Simulation summary

With r²SCAN, we obtain for an ordered alloy with bismuth at a site fraction x = 1/16 on the silicon sublattice of Si (Fd-3m) (electrically neutral F-43m cell of Si15Bi, tensile test along [111], fully relaxed apart from the imposed strain) a min. Si-Si distance at max. stress (neighbors defined at zero strain) of 2.35 Å, a length of the longest original Si–Si bond at the stress maximum of 2.86 Å, a smallest silicon–bismuth separation at maximum stress between atoms that were neighbours at zero strain of 2.67 Å and a largest separation of initially neighbouring silicon and bismuth atoms at the highest stress reached of 2.94 Å.